DFT results

The neutral iridium vacancy (V_Ir) (site 3 of 3) in orthorhombic WIr₂Rh [#38] (32-atom cell) was studied in r2SCAN+D3(BJ)-ATM, where its electronic density of states near the Fermi level (within about 0.4 eV) equals 0.588 states/eV per atom.

Within M11-L, monoclinic Ga₃Al₂N₂SbP₂ [#8] is found to have an electronic density of states near the Fermi level (within about 0.4 eV) of 0.086 states/eV per atom.

tetragonal ZrCo₄Ge₆ [#121] was studied in r2SCAN+rVV10, where its electronic density of states near the Fermi level (within about 0.4 eV) equals 0.520 states/eV per atom.

Pt2B [P63/mmc] was studied in HLE17, where its electronic density of states near the Fermi level (within about 0.4 eV) equals 0.395 states/eV per atom.

A substitutional niobium impurity at the hafnium site (Nb_Hf) in monoclinic CaY₂HfP₄ [#10] (1 in 4) was studied in HSE03, where its electronic density of states near the Fermi level (within about 0.4 eV) equals 0.138 states/eV per atom.

Within HSEsol, tetragonal La₂Au₃AgAl₄ [#115] is found to have an electronic density of states near the Fermi level (within about 0.4 eV) of 0.437 states/eV per atom.

Within rev-vdW-DF2, a substitutional sodium impurity at the calcium site (Na_Ca) in hexagonal Ca₂PdAl₃ [#194] (1 in 12) is found to have an electronic density of states near the Fermi level (within about 0.4 eV) of 0.425 states/eV per atom.

Within HSE06, a neutral Se vacancy (site 2 of 7) in TaW3SSe7 [Cm] (24-atom cell) (remark: doubtful: the average over energy may be far from the value at the Fermi level itself, and can even change the other way) is found to have an electronic density of states near the Fermi level (within about 0.4 eV) of 0.062 states/eV per atom.